Q: What does transition-state theory on r²SCAN+rVV10 give for one H2O molecule in vitreous SiO2 (at one cell's bottleneck, in a ring of 8 Si and 8 O atoms, centred 2.16 Å from the nearest atom of the undisturbed glass, closest contact H to O 2.00 Å) (remark: this method missed its lab check on average over such films; a learned potential made the glass; uncertain by an order of magnitude or more; a real film may be far more permeable)?
A: The cell-specific log10 permeability (mol/(m s Pa), dilute gas, T = 200 °C) is -17.4, the cell-specific log10 permeability (mol/(m s Pa), dilute gas, T = 400 °C) is -16.7 and the cell-specific log10 permeability (mol/(m s Pa), dilute gas, T = 900 °C) is -15.8.